According to DFT-r2SCAN, the Σ25 (534)[11-2] symmetric tilt grain boundary in rock-salt TiN (remark: not checked against measurements) has a grain boundary energy of 2.486 J m⁻² and an area-normalised excess volume of 0.36 Å.

According to harmonic transition-state theory on optB88-vdW//rev-vdW-DF2, the reaction cyclo[CH2CH2CH2CHCHCH]* → chd* + H* on Si-terminated Mo3Si(110) (chd: 1,3-cyclohexadiene) (remark: the same calculation in rev-vdW-DF2 missed its lab check on barriers) has a log10 k<sub>fwd</sub> (s⁻¹) at 200 °C of 1.5, a log10 k<sub>fwd</sub> (s⁻¹) at 300 °C of 3.5, a log10 k<sub>fwd</sub> (s⁻¹) at 400 °C of 4.9 and a base-10 logarithm of the per-site reverse rate constant in s⁻¹ at 300 °C and unit coverages of 7.5.

At the harmonic transition-state theory on r²SCAN+rVV10//rev-vdW-DF2 level, the surface reaction SiCl(ads) → Cl(ads) + Si(ads) on Mo(321) (remark: the same calculation in rev-vdW-DF2 missed its lab check on barriers; the saddle is mainly another motion than the bond's breaking) shows a log10 k<sub>fwd</sub> (s⁻¹) at 200 °C of 12.2, a log10 k<sub>fwd</sub> (s⁻¹) at 300 °C of 12.2, a log10 k<sub>fwd</sub> (s⁻¹) at 400 °C of 12.2 and a base-10 logarithm of the per-site reverse rate constant in s⁻¹ at 300 °C and unit coverages of -0.7.

At the HSE06 on r²SCAN geometries level, an O atom (bonded to 2 In and 1 Zn; 3.91 Å from the defect) at interstitial H (charge -1; as H on metal; nearest metals In at 1.8 Å, Ga at 2.0 Å, Ga at 2.6 Å, Zn at 2.8 Å and In at 3.4 Å) in amorphous In-Ga-Zn-O (In:Ga:Zn = 5:1:3) (remark: such values missed their lab check; a learned potential made the glass; usually not the lowest form at this charge) shows a ¹⁷O quadrupole coupling C_Q (eQV_zz/h) of 4.00 MHz.

At the DFT-r2SCAN level, V_O defect in amorphous InGaZnO<sub>4</sub> generated with a cooling rate of 270 K/ps (model 8 (168 atoms/cell)) (remark: a learned potential made the glass; not checked against measurements) shows an average site energy over all O sites, referenced to the lowest-energy configuration found, q = +2, local relaxation only of 1.35 eV and a standard deviation of the energy over all oxygen sites, charge +2, each only locally relaxed of 0.70 eV.

At the r²SCAN + T-matrix and Boltzmann transport level, the Na<sub>Ga</sub> defect in corundum-type gallium sesquioxide (defects of charge -2 at 1 × 10²⁰ cm⁻³, no scattering by free electrons or holes) (remark: this method missed its lab check on dopants that give free carriers; the defect's scattering is probably a little low) shows a ⟨τ<sub>ph</sub>-def⁻¹⟩ at 1.5 THz (IFC perturbation only) of 0.72 ns⁻¹, a ⟨τ<sub>ph</sub>-def⁻¹⟩ at 2 THz (IFC perturbation only) of 2.5 ns⁻¹, a ⟨τ<sub>ph</sub>-def⁻¹⟩ at 3 THz (IFC perturbation only) of 21 ns⁻¹, a ⟨τ<sub>ph</sub>-def⁻¹⟩ at 4 THz (IFC perturbation only) of 63 ns⁻¹, a ⟨τ<sub>ph</sub>-def⁻¹⟩ at 6 THz (IFC perturbation only) of 73 ns⁻¹ and a ⟨τ<sub>ph</sub>-def⁻¹⟩ at 8 THz (IFC perturbation only) of 120 ns⁻¹.

According to binary-encounter-Bethe (BEB) theory on Hartree-Fock orbitals with an ωB97M-V threshold, gaseous AlCpH (name: (cyclopentadienyl)hydridoaluminium) (remark: not checked against measurements) has a σ<sub>ion</sub> (total, electron impact, 8 eV) of 0.489 Å², a σ<sub>ion</sub> (total, electron impact, 10 eV) of 1.18 Å², a σ<sub>ion</sub> (total, electron impact, 12 eV) of 2.31 Å², a σ<sub>ion</sub> (total, electron impact, 15 eV) of 3.99 Å², a σ<sub>ion</sub> (total, electron impact, 20 eV) of 6.98 Å² and a σ<sub>ion</sub> (total, electron impact, 30 eV) of 11.2 Å².

At the PBE0-D3(BJ)//ωB97X-D3(BJ) level, gaseous SF3 (name: sulfur trifluoride) (remark: not checked against measurements) shows a vertical ionisation energy (VIE) of 11.33 eV, a vertical first electron affinity of 1.98 eV and an anion vertical detachment energy of 3.28 eV.

According to r²SCAN ΔSCF on HSE06 geometries, a Si atom (bonded to 3 O at 1.62 to 1.65 Å and 1 Si at 2.51 Å; 1.3 Å from the defect's centre; 5.3 Å into the amorphous SiO2 from the interface) at an O vacancy (charge 0; 4.5 Å into the amorphous SiO2 from the interface) in a stack of SiO2 on Si0.75Ge0.25(001) strained to Si (remark: atoms' shifts narrowly missed their lab check; one small model of the interface; the alloy is an ordered stand-in; the frozen core made Si's shifts 12% too large in test molecules; includes this model's interface dipole) has a Si 2p binding energy shift referenced to the average in the interior of defect-free Si<sub>0.75</sub>Ge<sub>0.25</sub> of 3.78 eV.

According to a collision-limit estimate on ωB97M(2)//PBE0-D3(BJ), the gas-phase reaction P(tBu)Cl2 → PCl2 + tBu (remark: not checked against measurements) has a log10 of an upper bound on the high-pressure rate constant in s⁻¹ at 200 °C of -10.8, a log10 of an upper bound on the high-pressure rate constant in s⁻¹ at 300 °C of -5.5 and a log10 of an upper bound on the high-pressure rate constant in s⁻¹ at 400 °C of -1.7.

At the r²SCAN+rVV10 level, the reaction O-H* + RuCp2 → O-Ru(C5H5)* + CpH (RuCp2 = bis(cyclopentadienyl)ruthenium) on hydroxylated monoclinic ZrO2(-111), with 4.5 bridging OH per nm² (1.33 nm² cell) shows a ZPE correction to the transition-state energy, relative to the separated reactants of -0.03 eV.

According to rev-vdW-DF2, an ordered monolayer of the carboxylic acid C7H6O2 (R-COOH → RCOO* + ½ H2, R = phenyl) on (0001) face of bare cobalt (3.81 molecules/nm², 2 per cell) (remark: not checked against measurements) has a SAM formation energy per molecule vs the unfunctionalized surface and gas-phase precursor (negative if exothermic) of -1.36 eV, a ΔE<sub>rxn</sub> per unit area (vs uncoated surface + gas, negative if exothermic) of -5.2 eV/nm² and a bare-substrate work function of 5.23 eV.

At the LAK on r²SCAN geometries level, a Ga atom (neighbours O at 1.88, 1.89, 1.94, 1.98 and 1.99 Å; nearest metal Ga at 2.80 Å; 2.9 Å from the defect) at interstitial H (charge 0; as H on metal; nearest metals Ga at 2.1 Å, Ga at 2.2 Å, Ga at 2.9 Å, Ga at 2.9 Å and In at 3.1 Å) in amorphous indium-gallium oxide (1:5 In:Ga) (remark: a learned potential made the glass; the structure isn't a minimum in HSE06; this form is never the stable one in HSE06) shows a site-projected s spin magnetisation (PAW sphere) of -0.002 electrons, a p component of the local spin magnetization in the PAW sphere of -0.003 electrons and a d-orbital spin population in the atom's PAW sphere of 0.001 electrons.

At the ωB97M-V//ωB97X-D3(BJ) level, the gas-phase dissociative ionization e⁻ + GaHEt → GaEt + H⁺ + 2 e⁻ (remark: not checked against measurements) shows a thermochemical threshold at 0 K of 15.07 eV.

According to r²SCAN+rVV10, the reaction Si-N + H2 → Si-H + H-N of one molecule with one Si-N bond in hydrogenated amorphous silicon carbonitride (SiCN:H) with 39% H (modelled as Si36N22C28H54) (at one 1.77 Å bond picked as typical, with the attacked Si bonded to 1 N and 3 C, and the leaving N to 3 Si at angles of 113° and 119° to the bond, at the transition state) (remark: the glass is a bond-switching model; the highest of 2 saddles) has a wavenumber of the imaginary mode with the remaining glass immobilised of 1065 cm⁻¹, an interatomic distance from the attacked Si center to the leaving-group N of 1.97 Å, a separation between the Si under attack and the incoming molecule's attacking H of 1.78 Å, a d(H_attacking–H_transferred) of 1.23 Å and a separation between the departing nitrogen and the hydrogen being transferred of 1.16 Å.

At the dielectric-dependent range-separated hybrid r²SCAN level, an adatom of Si on free-standing monolayer 2H-MoTe2 (remark: the same atoms are lower as another defect; such values missed their lab check) shows a (2+/+) level relative to the valence band maximum of 0.47 eV, a (2+/+) level's depth below the conduction band minimum of 1.43 eV, a (+2/+1) transition level referenced to vacuum of -4.92 eV, a (+/0) level relative to the valence band maximum of 0.83 eV, a donor ionization energy (+/0) of 1.07 eV and a (+1/0) transition level referenced to vacuum of -4.56 eV.